Crystal, Space group, Theory, Remark, E_form [eV per atom]
monoclinic NiTa3W2, No. 8, MACE-MPA-0 (machine-learned potential), -, 0.17
cubic SnPb7Te8, No. 225, r2SCAN, -, -0.48
trigonal ordered HfSe0.5S0.5, No. 164, PBEsol, -, -1.37
monoclinic Zr2HfGaN4, No. 10, HSE06, -, -1.24
orthorhombic Al2In2NAs3, No. 65, r2SCAN, -, 0.08
tetragonal ordered RuNiCuAl0.5Ga0.5, No. 99, LDA, doubtful: it includes the strain energy of another functional's geometry, -0.14
monoclinic NiSr2I, No. 11, HSE06, doubtful: it includes the strain energy of another functional's geometry, -0.70
trigonal W3NbS7Te, No. 156, SCAN+rVV10, -, -0.84